* ordered Hf₀.₅Zr₀.₅O₂ (#7), La_{Zr}–Si_{Hf} pair, polar orthorhombic, layer-by-layer Hf/Zr ordering on (001), defect charge -1: r²SCAN (remark: such values missed their lab check) initial-state chemical shift of the oxygen 1s binding energy for one atom 3.2 Å from the centre of the defect, referenced to the perfect lattice -0.44 eV, initial-state O 1s BE shift vs. pristine bulk (one atom at 3.3 Å from the defect center, lower-valued of 2 distinct environments there) -0.57 eV, initial-state ΔEB(O 1s) w.r.t. perfect crystal (avg. of 2 atoms at r = 3.3 Å from defect center, higher-valued of 2 site types at this r) 0.20 eV, initial-state chemical shift of the oxygen 1s binding energy for one atom 3.4 Å from the centre of the defect, referenced to the perfect lattice -0.35 eV, initial-state chemical shift of the oxygen 1s binding energy for one atom 3.9 Å from the centre of the defect, referenced to the perfect lattice -0.41 eV, initial-state chemical shift of the oxygen 1s binding energy for one atom 4.0 Å from the centre of the defect, referenced to the perfect lattice -0.59 eV
* baddeleyite-type hafnia, Ba_{Hf}–Sn_{Hf} pair, charge state -2: r²SCAN (remark: such values missed their lab check) initial-state chemical shift of the oxygen 1s binding energy for one atom 4.5 Å from the centre of the defect, referenced to the perfect lattice -0.83 eV
* alpha-tin monoxide (#129), Y_{Sn}–Y_{Sn} pair, charge state 0: r²SCAN (remark: such values missed their lab check) initial-state chemical shift of the oxygen 1s binding energy for one atom 0.9 Å from the centre of the defect, referenced to the perfect lattice -0.99 eV, initial-state chemical shift of the oxygen 1s binding energy for one atom 2.1 Å from the centre of the defect, referenced to the perfect lattice -0.10 eV, initial-state chemical shift of the oxygen 1s binding energy for one atom 3.1 Å from the centre of the defect, referenced to the perfect lattice -0.11 eV, initial-state chemical shift of the oxygen 1s binding energy for one atom 3.3 Å from the centre of the defect, referenced to the perfect lattice -0.13 eV, initial-state chemical shift of the oxygen 1s binding energy for one atom 3.4 Å from the centre of the defect, referenced to the perfect lattice -0.26 eV, mean O 1s BE shift vs. defect-free bulk in the initial-state approximation (2 atoms 4.2 Å from the defect centre, lower-valued of 2 groups at this distance) -0.15 eV
* cubic Sc2O3 (Ia-3), Mg on Sc's site next to N on O's site, charge 0, on the Sc site with 6 O at 2.08 to 2.16 Å: r²SCAN (remark: such values missed their lab check) initial-state chemical shift of the oxygen 1s binding energy for one atom 3.5 Å from the centre of the defect, referenced to the perfect lattice -0.30 eV, initial-state chemical shift of the oxygen 1s binding energy for one atom 3.9 Å from the centre of the defect, referenced to the perfect lattice -0.07 eV, initial-state chemical shift of the oxygen 1s binding energy for one atom 4.0 Å from the centre of the defect, referenced to the perfect lattice -0.09 eV